Simulation summary

crystal, space group, system, method, remark, result, expt.
BaZrP2O8, P-3m1, -, PBEsol, -, mean atomic volume 15.0 Å^3/atom, -
MgPtCu4, F-43m, -, PET-OMAD-S (machine-learned potential), -, G_VRH 58.30 GPa; isotropic Young's modulus in the Voigt–Reuss–Hill (VRH) scheme 154.6 GPa; C11 212.2 GPa; C12 115.4 GPa; C44 66.06 GPa; ν (Hill average) 0.326, -
HfSeH2, R3m, -, vdW-DF3-opt1, -, C33 253.9 GPa; C44 55.59 GPa; ν (Hill average) 0.229; longitudinal wave speed cL in a polycrystal 4.871 km s⁻¹; vt (polycrystal) 2.889 km s⁻¹; Debye temperature from elastic constants 418.3 K, -
ordered Ga0.6Al0.4P0.2As0.8, R3m, uniaxially strained by -2.4% along [11-20], PBEsol0, -, calculated minimum direct band gap 2.619 eV; strain energy per atom 5.252 meV per atom; uniaxial stress (tension positive) -3.248 GPa, -
ordered Sr0.75Ca0.25O, Pm-3m, -, HSE06, -, heat of formation -2.79 eV/atom, -
Hf2PtSeS3Te2, Cm, -, rVV10, -, "DOS within ~0.4 eV of EF 0.349 states/eV per atom; E_mix (ref. Hf2PtSe4Te2 and Hf2PtS4Te2, both Cm) 6.159 meV per atom", -
Ca2SrMg, Cmmm, -, optB86b-vdW, -, calculated VBM–CBM gap 0.00 eV, -
SiP, R-3m, at 3 GPa, r2SCAN+D3(BJ), -, cell length a 3.482 angstrom; unit cell dimension c 21.61 angstrom; volumetric mass density 2.593 g/cm^3; average distance from each atom to its closest neighbor 2.238 angstrom; minimum first-shell coordination distance d_min of P 2.238 angstrom; maximum distance from P to its first-shell neighbors 2.238 angstrom, SiP (Cmc21) at ambient pressure: density = 2.4 g/cm³ (powder)
Hf4SnPbAs6, I-42m, "+1.6% biaxial strain in the (100) plane, other dimensions held", PBEsol, doubtful, DOS within ~0.4 eV of EF 0.410 states/eV per atom; strain energy per atom 8.794 meV per atom, -
RbSrSbCl6, P312, on the lattice of RbCaSbCl6, HSE06, -, softest optical mode frequency at q = 0 (negative if unstable) 17.64 1/cm, -
RbN3, R-3m, -, PET-MAD-S 1.6 (machine-learned potential), -, mean atomic volume 23.7 Å^3/atom, -
MnFe2Si3, Cmmm, in the unit cell of MnFe2Ge3, PBEsol, -, calculated VBM–CBM gap 0.00 eV, -
In2S3, C2/m, -, M08-HX, -, calculated minimum direct band gap 4.327 eV, "In2S3 (β, I41/amd): smallest direct gap = 2.03 eV (300 K, optical)"
Ba2CaTe3, P-3m1, -, r2SCAN, -, cell length a 4.828 angstrom; unit cell dimension c 11.87 angstrom; volumetric mass density 4.832 g/cm^3; average distance from each atom to its closest neighbor 3.385 angstrom, -
Mg3Ta2NbN6, C2/m, -, r2SCAN, -, volumetric mass density 8.142 g/cm^3; average distance from each atom to its closest neighbor 2.163 angstrom; cell length a 5.282 angstrom; unit cell dimension b 9.147 angstrom; unit cell dimension c 5.457 angstrom; β (conventional cell) 108.8 °, -
LaPd2B2C, I4/mmm, -, HSE06, -, calculated VBM–CBM gap 0.00 eV, "band gap = 0 eV (LuNi2B2C type, a metal, no gap)"